ωB97M-V//ωB97X-D3(BJ) predicts that the gas-phase dissociation Me-amd⁻ → CH3NCCH3⁻ + NMe (parent molecule: the neutral radical of the N,N'-dimethylacetamidinato ligand) (remark: not checked against measurements) has a dissociation energy (T = 0 K) of 4.52 eV.